At the DFT-HSE06 level, the hydrogen–gallium complex (H$_\text{i}$–Ga$_\text{As}$) in zinc blende gallium monoarsenide (charge 0, spin 1/2, about Cs symmetry, nucleus: As with 4 Ga at 2.44 to 2.47 Å, 3.95 Å from the atom with the most spin, mean of 2 alike) (remark: rough, as it's sensitive to the k-mesh) shows a quadrupole coupling eQVzz/h of ⁷⁵As of -7.34 MHz and a field-gradient asymmetry η of 0.43.

At the DD-PBE0 on HSE06 geometries level, the fluorine–arsenic complex (FN–AsN) in wurtzite gallium mononitride (P6$_3$mc) (charge +1, spin 1/2, about C1 symmetry, nucleus: As with 4 Ga at 2.27 to 2.31 Å, part of the defect, 2.28 Å from the atom with the most spin) (remark: this charge is never the stable one) shows a quadrupole coupling eQVzz/h of ⁷⁵As of 40.5 MHz and a net spin on the atom (in its Voronoi cell) of 0.027 electrons.

According to r2SCAN on HSE06 geometries, As on Si's site next to vanadium (V, which isn't a vacancy) on Si's site in 4H-SiC (P63mc) (4H polytype, charge +1, spin 1/2, on the hexagonal site of Si and the quasi-cubic site of Si, about Cs symmetry, nucleus: As with 4 C at 1.91 to 1.93 Å, part of the defect, 3.17 Å from the atom with the most spin) has a quadrupole coupling eQVzz/h of ⁷⁵As of -11.6 MHz and a net spin on the atom (in its Voronoi cell) of 0.019 electrons.